{"compound": "ordered BaAl1.5Ga0.5Se4", "space_group": "Pm", "method": "hybrid DFT (HSE06)", "remark": "doubtful: it includes the strain energy of another functional's geometry", "ΔE_mix vs. Cccm BaGa2Se4 and Cccm BaAl2Se4 [meV atom⁻¹]": 0.590}